PET-OMAD-S+D3(BJ) (machine-learned potential) predicts that Zn₂Cl₃Br in P6̄m2, No. 187 has a volume of 23.7 Å³/atom.
r2SCAN+D3(BJ) predicts that W₂Re₂S₇Se in Pm, No. 6 has a mean distance from the Re site to its 6 nearest neighbours of 2.413 Å.
PBEsol gives Pt₂SbAs in P6̄m2, No. 187 a theoretical band gap of 0.00 eV.
AM05 gives Zr₃Al in Pm3̄n, No. 223 (on the lattice of Nb3Al) (remark: doubtful) a density of states within about 0.2 eV of the Fermi level of 0.997 states/eV per atom.
PBEsol+D3(BJ) gives InAlO₃ in R32, No. 155 a theoretical band gap of 2.48 eV.
PBEsol gives InGaScAlO₆ in Cm, No. 8 (-1.5% biaxial strain in the (001) plane) a theoretical smallest direct gap of 2.784 eV.
PET-OMat-S (machine-learned potential) predicts that HfIr₂NiSi₄ in Pm, No. 6 (remark: without LO-TO splitting) has a highest zone-center phonon frequency of 420 cm-1.
PBEsol+U gives Cu₃In₂ScO₆ in P3̄m1, No. 164 a bulk modulus of 133 GPa.
r2SCAN predicts that Li₅CoO₄ in Aea2, No. 41 has a net magnetic moment of 0.40 μB/atom.
vdW-DF-C09 gives a sheet of GeBi2Te4 an electron affinity of 4.17 eV.
PBE gives CdHg₂SeTe₂ in P3m1, No. 156 (+1.8% shear strain between [1-100] and [11-20]) a lowest optical phonon at the zone centre (negative if imaginary) of 19.89 cm⁻¹.
PBE gives HfMoTi₂O₈ in Cmm2, No. 35 a net magnetic moment of 0.17 μB/atom.